Simulation summary

ordered Si0.5Ge0.25Sn0.25 [Pmm2], Vac(Sn)[0] center (next to 2 Ge and 2 Sn), supercell of 32 atoms
functional: PBEsol
mean outward shift of the defect site's first shell of neighbours: -0.407 Å
largest shift of a host atom: 0.542 Å